Computed values

r2SCAN meta-GGA predicts that Sr2Ir2O7 in #227 has a density ρ of 7.87 g cm⁻³, an energy relative to competing phases of 70 meV atom⁻¹, an E_coh of 5.13 eV/atom and a Fermi-level density of states of 0.55 per eV per atom.

r2SCAN meta-GGA gives Y7ZrW4N16 in #6 a density ρ of 6.57 g cm⁻³, an energy relative to competing phases of 42 meV atom⁻¹, an E_coh of 6.56 eV/atom and a Fermi-level density of states of 0.20 per eV per atom.

r2SCAN meta-GGA gives Fe2Ga5Ge in P-1 a density ρ of 6.53 g cm⁻³, an energy relative to competing phases of 202 meV atom⁻¹, an E_coh of 3.32 eV/atom and a Fermi-level density of states of 0.41 per eV per atom.

r2SCAN meta-GGA predicts that TiNb2 in #164 has a density ρ of 7.31 g cm⁻³, an energy relative to competing phases of 13 meV atom⁻¹, an E_coh of 5.81 eV/atom and a Fermi-level density of states of 1.38 per eV per atom.

r2SCAN+rVV10 predicts that V(OH)F in #160 has a density ρ of 3.44 g cm⁻³, an energy relative to competing phases of 135 meV atom⁻¹ and an E_coh of 4.87 eV/atom.

r2SCAN meta-GGA predicts that LiIr2Ga2Sn in #194 has a density ρ of 11.43 g cm⁻³, an energy relative to competing phases of 44 meV atom⁻¹, an E_coh of 4.56 eV/atom and a Fermi-level density of states of 0.38 per eV per atom.

r2SCAN meta-GGA gives BaSiO3 in #15 a density ρ of 4.14 g cm⁻³, an energy relative to competing phases of -20 meV atom⁻¹ and an E_coh of 6.29 eV/atom. Experimentally, BaSiO3 (monoclinic) has a density of 4.4 g/cm³.

r2SCAN+rVV10 gives InAl3As4 in I-42m a density ρ of 4.30 g cm⁻³, an energy relative to competing phases of 6 meV atom⁻¹ and an E_coh of 3.81 eV/atom.

r2SCAN+rVV10 gives ScZrN2 in #194 a density ρ of 5.86 g cm⁻³, an energy relative to competing phases of 67 meV atom⁻¹, an E_coh of 7.06 eV/atom and a Fermi-level density of states of 0.23 per eV per atom.

r2SCAN+D3 predicts that BiZrTe3 in #160 has a density ρ of 7.25 g cm⁻³, an energy relative to competing phases of 142 meV atom⁻¹ and a Fermi-level density of states of 0.64 per eV per atom.

r2SCAN+U predicts that Y4Cu2O7 in #12 has a density ρ of 5.00 g cm⁻³ and an energy relative to competing phases of 83 meV atom⁻¹.

rev-vdW-DF2 predicts that InSnTe2 in R-3m has a density ρ of 6.47 g cm⁻³, an energy relative to competing phases of 14 meV atom⁻¹ and a Fermi-level density of states of 0.52 per eV per atom.

r2SCAN meta-GGA predicts that CuCdBeGaTe4 in #82 has a density ρ of 5.72 g cm⁻³, an energy relative to competing phases of 20 meV atom⁻¹ and an E_coh of 3.00 eV/atom.

r2SCAN meta-GGA predicts that Li2AgTaTe4 in P2/m has a density ρ of 6.75 g cm⁻³, an energy relative to competing phases of 124 meV atom⁻¹, an E_coh of 3.41 eV/atom and a Fermi-level density of states of 0.12 per eV per atom.

r2SCAN+rVV10 gives CuAlGeSiN4 in #7 a density ρ of 4.96 g cm⁻³, an energy relative to competing phases of 56 meV atom⁻¹ and an E_coh of 5.31 eV/atom.

r2SCAN meta-GGA predicts that orthorhombic Y2W3O12 has a density ρ of 4.27 g cm⁻³, an energy relative to competing phases of 17 meV atom⁻¹ and an E_coh of 6.74 eV/atom. Measurements on it find a density of 4.4 g/cm³.

r2SCAN+rVV10 predicts that MgSbSiF9 in R3c has a density ρ of 3.80 g cm⁻³ and an E_coh of 4.69 eV/atom.

r2SCAN meta-GGA predicts that Mo3C2 in #166 has a density ρ of 8.88 g cm⁻³, an E_coh of 6.39 eV/atom and a Fermi-level density of states of 0.558 per eV per atom.

r2SCAN meta-GGA predicts that Fe3Pt in #223 has a density ρ of 11.40 g cm⁻³, an energy relative to competing phases of -3 meV atom⁻¹, an E_coh of 5.12 eV/atom and a Fermi-level density of states of 0.51 per eV per atom.

r2SCAN meta-GGA gives ε-FeSi in P213 a density ρ of 6.35 g cm⁻³, an E_coh of 4.94 eV/atom and a Fermi-level density of states of 0.327 per eV per atom. Measurements on it find a density of 6.09 g/cm³ (cubic).

r2SCAN meta-GGA predicts that BaSr2(AsO4)2 in #166 has a density ρ of 5.23 g cm⁻³, an energy relative to competing phases of 10 meV atom⁻¹ and an E_coh of 5.13 eV/atom.

r2SCAN+U predicts that Li2Mn2OF6 in P-1 has a density ρ of 3.58 g cm⁻³ and an energy relative to competing phases of 23 meV atom⁻¹.

r2SCAN+rVV10 predicts that ReO3-type CaHfF6 has a density ρ of 3.62 g cm⁻³ and an E_coh of 5.92 eV/atom.

HSE06 hybrid DFT gives WRu2Zn in #225 a density ρ of 13.46 g cm⁻³ and an energy relative to competing phases of -143 meV atom⁻¹.